TASK gives ZrSnO4 (space group Cmmm) a calculated offset of the lowest direct gap above the band gap from the TASK meta-GGA of 0.00 eV.
r2SCAN+U gives orthorhombic TiMn₂O₄ (space group Pnma) a MFP above which phonons contribute half of κ_L at room temperature from the Boltzmann transport equation with r²SCAN+U of 9.8 nm and a four-phonon scattering fraction for heat-carrying modes at room temperature from the Boltzmann transport equation with r2SCAN+U of 16.6 %.